DFT results

Task: estimate the SevenNet-l3i5 (machine-learned potential) result for MoNi9As2 in P4/mmm (+1.2% biaxial strain in the (110) plane).
Answer: total energy per atom referenced to zero strain 2.731 meV/atom and mean in-plane stress σ$_{∥}$ (positive = tensile) 3.130 GPa